DFT results

At the DFT-PBEsol level, tetragonal SnCs2Cl2I2 (No. 139) shows a θD from elastic constants of 121.4 K.

At the DFT-PBEsol level, rhombohedral Ag3Cs3Sb2 (No. 166) shows a θD from elastic constants of 112.7 K.

At the DFT (LDA) level, tetragonal ordered RbMg0.5Cd0.5As (No. 115) shows a θD from elastic constants of 194.2 K.

At the DFT-PBEsol level, orthorhombic ZnTi3B4 (No. 47) shows a θD from elastic constants of 902.1 K.

At the DFT-PBEsol level, monoclinic Ca4PAsI2 (No. 10) shows a θD from elastic constants of 262.4 K.

According to DFT-PBEsol, trigonal Cd3Mg3Se2Te4 (No. 156) has a θD from elastic constants of 177.0 K.

At the DFT-PBEsol level, orthorhombic CdCu2SiSe2Te2 (No. 42) shows a θD from elastic constants of 232.8 K.

At the DFT-PBEsol level, trigonal MgCd5STe5 (No. 156) shows a θD from elastic constants of 164.9 K.

At the DFT-HSE06 level, tetragonal NiRh2V (No. 123) shows a θD from elastic constants of 481.8 K.

According to DFT-r2SCAN, orthorhombic GeSSe (No. 24) has a θD from elastic constants of 217.4 K.

According to DFT-PBEsol, rhombohedral PtZrSi2 (No. 166) has a θD from elastic constants of 344.9 K.

According to DFT-PBEsol, rhombohedral AuCa2N (No. 160) has a θD from elastic constants of 277.3 K.